First-principles data

| formula | symmetry | method | remark | mixing energy relative to FeCo3Al2 and FeMn3Al2 in the P4/mmm structure [meV/atom] |
|---|---|---|---|---|
| Fe2Mn5CoAl4 | I4mm | BLYP | doubtful: it includes the strain energy of another functional's geometry | 22.25 |